Simulation summary

alpha-quartz O₂Si, sodium–aluminum complex (Naᵢ–Al(Si)), charge +1, spin 1/2, about C1 symmetry, nucleus: O with 1 Si at 1.68 Å and 1 Al at 1.81 Å, with the most spin by hybrid DFT (HSE06) (remark: HSE06, which gave the structure, may spread the hole too far) → ¹⁷O hyperfine coupling (Axx + Ayy + Azz)/3 -42.6 MHz, ¹⁷O dipolar hyperfine coupling T (A∥ = a_iso + 2T) -101 MHz, e²qQ/h for ¹⁷O -10.1 MHz, electric field gradient asymmetry parameter 0.71, spin density integrated over the atom's Voronoi cell 0.645 electrons, atomic s spin population ρs (PAW sphere) 0.010 electrons
antipolar Pbca-HfO₂ with 12.5% of the host cations replaced by lanthanum and 3.12% of the oxygen sites left vacant to compensate, εxx = εyy = -2% referred to the polar phase's (001) plane, this phase's own lowest-energy orientation, one SQS realization, Hf₂₈La₄O₆₂ by DFT (LDA) (remark: not checked against measurements) → smallest pseudocubic lattice constant 4.948 Å, intermediate-length cell edge in the pseudocubic setting 5.107 Å, longest pseudocubic axis 5.249 Å
bare Ru(0001), band of the C-C stretch of CH bonded to two C and Ru (mixed with the bend of CH bonded to two C and two Ru; the 2nd highest in wavenumber of 4 such; one mode per cell) at the reacting site after the step RuCp2 → C10H9Ru* + H* (RuCp2 dissociates at a C-H bond of a ring), 1.0 nm² cell by r2SCAN+rVV10 (remark: the product may have lower forms) → bond length averaged over the stretching bonds 1.433 Å, longitudinal interatomic force constant (Cartesian IFC) of the bond 26.3 eV/Å², proportion of the band due to the named motion 46 %
elementary step AlClI* + * → AlCl* + I* on Ni₂Al₃(10-11) with Al termination by harmonic transition-state theory on r2SCAN+rVV10//rev-vdW-DF2 (remark: the same calculation in rev-vdW-DF2 missed its lab check on barriers) → base-10 logarithm of the forward reaction rate constant in s⁻¹ at 200 °C 11.9, base-10 logarithm of the forward reaction rate constant in s⁻¹ at 300 °C 11.9, base-10 logarithm of the forward reaction rate constant in s⁻¹ at 400 °C 11.9, 300 °C reverse rate constant per site at unit coverages, log10(k/s⁻¹) 5.9
baddeleyite (O₂Zr), nitrogen–magnesium complex (NO–MgZr), charge +3, at a 3-fold site of O, C1 symmetry, local vibrational mode: the 2nd highest of 3, mainly a stretch of O-N by RPBE at r2SCAN's lattice (remark: its lab check passed, but had no case like this) → wave number within the harmonic approximation 1163 cm-1
tetragonal O₃SrTi [I4/mcm], substitutional nickel on the titanium site (NiTi), spin state with total moment 0 μB for defect charge 0 and 1 μB for defect charge -1 by DD-r2SCAN (remark: one charge is never the lowest (negative U); depends on the cell's size; may include a distortion of the host itself) → mass-weighted atomic displacement between the relaxed 0 and -1 charge states 2.91 amu^½ Å, maximum ionic displacement between the 0 and -1 charge states 0.20 Å
distorted, bare (100) slab of cubic TaN, surface Ta atom (bonded to 5 N, and to Cl of the adsorbate; 0.5 Å below the adsorbate-free surface's top heavy atom; one of 2 alike) beside reacted SOCl2 (split into OS (on Ta) and 2 × Cl (on Ta)), coverage = 0.65/nm2 by PBEsol ΔSCF on r2SCAN+rVV10 geometries (remark: its lab check passed, but had no case like this; the thin slab distorts; the surface is metastable, as it has a lower form; the slab is probably too thin, so it may be 0.4 eV off; other products may be lower) → Ta 4f7/2 binding energy shift relative to the substrate peak 0.01 eV
AlCl3 adsorbed on Al-terminated γ-TiAl(110) precovered with 17.5 Al per nm², surface cell area 1.37 nm² by r2SCAN+rVV10//rev-vdW-DF2 (remark: the same calculation in rev-vdW-DF2 missed its lab check on clean surfaces; the slab's lower magnetic state isn't used) → adsorption energy E_ads (negative = bound) -1.52 eV, ΔΔE_ads vs. clean surface (positive = weaker binding) 0.60 eV
•In≡P2O dangling bond with an added Cl, near the Al₂O₃/InP(001) interface with In termination, d = 0.4 Å into InP, measured from interface 1 (Al₂O₃ on the upper, cation-terminated (001) face of InP) by HISS (remark: one site in one model; the site was built around H, so may be tight; a lower structure may be missing; the passivant also bonds to other atoms; not checked against measurements) → binding energy with respect to atomic Cl (positive = exothermic binding), q = 0 → 0 3.98 eV, binding energy with respect to free atomic chlorine for a Fermi level at the InP conduction-band edge (positive means favourable) 3.98 eV
am-Ga₂O₃, O atom (neighbours Ga at 1.91 Å (which has 5 O), Ga at 1.92 Å (4 O), Ga at 1.96 Å (4 O); 2.16 Å from the defect) at an O vacancy (charge +2; the missing O was bonded to 3 Ga; nearest metals Ga at 1.9 Å, Ga at 2.4 Å, Ga at 2.7 Å, Ga at 3.0 Å and Ga at 3.2 Å), convolved with a 1 eV broadening function, energies calibrated on the observed peak of ZnO by r2SCAN with a full core hole (remark: such values missed their lab check; a learned potential made the glass) → O K-edge absorption threshold (taken at a cross-section of 0.25 Mb) 532.81 eV, O K-edge absorption centroid position in the 528–548 eV window 538.48 eV, energy position of peak 1 of 3 in the O K-edge X-ray absorption near-edge structure 534.2 eV, energy position of oxygen K-edge XANES peak 2 of 3 537.6 eV, O K-edge absorption peak energy (3rd of 3 peaks) 541.5 eV
hafnium diffusion along the Σ5 (210)[001] symmetric tilt grain boundary in fcc copper by DFT (r2SCAN) (remark: this method missed its lab check) → segregation energy referenced to the solute's lowest-energy site in bulk Cu (negative values favor segregation) -1.22 eV
A-La₂O₃, strontium–hafnium complex (SrLa–HfLa), charge +1, spin 1/2, about C1 symmetry, nucleus: O with 1 Hf at 2.01 Å and 3 La at 2.52 to 2.81 Å, part of the defect, 2.42 Å from the atom with the most spin by PBEsol on HSE06 geometries (remark: a lower, rearranged state exists) → ¹⁷O hyperfine coupling (Axx + Ayy + Azz)/3 -27.1 MHz, ¹⁷O dipolar hyperfine coupling T (A∥ = a_iso + 2T) -40.5 MHz, e²qQ/h for ¹⁷O -4.17 MHz, spin density integrated over the atom's Voronoi cell 0.269 electrons
Si:V (Fd-3m, [V] = 7.7×10²⁰ cm⁻³, 1.56% of Si sites), neutral dopants in a periodic supercell, undoped r2SCAN lattice parameters, without SOC by HSE06 on r2SCAN geometries (remark: not checked against measurements; its carriers are neither clearly free nor bound; the valence band edge is ill-defined) → mean energy of the 2nd-lowest spin-majority V d-like level in the CB above the VB edge 1.96 eV, onset of the second-lowest majority-spin V d-derived conduction-band level above the VBM 1.96 eV, top of the second-lowest majority-spin V d level in the conduction band above the valence band edge 1.96 eV, filling of the second-lowest majority-spin V d level in the conduction band 0.0 %, localisation on V of the next-to-lowest majority-spin V d level in the conduction band 45 %
bixbyite In₂O₃ [Ia-3], zinc–titanium complex (ZnIn–TiIn), charge +1, spin 1/2, on the In site with 6 O at a mean 2.19 Å and the In site with 6 O at a mean 2.19 Å, about C1 symmetry, nucleus: In with 6 O at 2.15 to 2.19 Å, 2.16 Å from the atom with the most spin by r2SCAN on HSE06 geometries (remark: a lower, rearranged state exists) → quadrupolar coupling constant CQ of ¹¹⁵In -89.3 MHz, spin density integrated over the atom's Voronoi cell -0.009 electrons
amorphous indium-gallium oxide (2:1 In:Ga), O atom (neighbours In at 2.05 Å (which has 4 O), Ga at 2.16 Å (5 O), In at 2.19 Å (5 O), In at 2.53 Å (6 O)), quenched sample no. 6, free of defects, convolved with a 1 eV broadening function, energies calibrated on the observed peak of ZnO by r2SCAN with half a core hole (remark: such values missed their lab check; a learned potential made the glass) → O K-edge absorption threshold (taken at a cross-section of 0.25 Mb) 531.10 eV, O K-edge absorption centroid position in the 528–548 eV window 538.20 eV, energy position of peak 1 of 4 in the O K-edge X-ray absorption near-edge structure 533.3 eV, energy position of oxygen K-edge XANES peak 2 of 4 536.5 eV, O K-edge absorption peak energy (3rd of 4 peaks) 540.5 eV, O K-edge XAS peak position (4th of 4 peaks) 547.0 eV
ZrB2 [P6/mmm], dissolved La, rich limits set by the pure elements or spontaneous vacancies, ignoring other compounds by optB86b-vdW on r2SCAN geometries (remark: the same calculation in r2SCAN missed its lab check; may not be converged with the cell's size; this route is in doubt) → equilibrium activation energy for diffusion by the Zr vacancy mechanism, relative to its most stable site (Zr-rich limit) 11.15 eV, B-rich equilibrium activation enthalpy of diffusion via V_Zr, with its most stable site as the zero of energy 7.99 eV